According to r2SCAN+rVV10, PbSnS<sub>2</sub> [#11] has a volume of 25.0 Å³ per atom. At the r2SCAN+D3(BJ)-ATM level, TiPtTe<sub>4</sub> [#164] shows a volume of 26.8 Å³ per atom.